DFT results

Calculations on cobalt nickel oxide (CoNiO2) (space group R-3m, rhombohedral) (+1.2% biaxial strain in the (11-20) plane) with DFT (PBE) yield a magnetization M of 0.25 μB per atom.
With DFT (r2SCAN), we obtain for an isolated sheet of VOBr (vanadium(III) oxybromide) (+0.75% biaxial strain in its plane) a magnetization M of 0.67 μB per atom.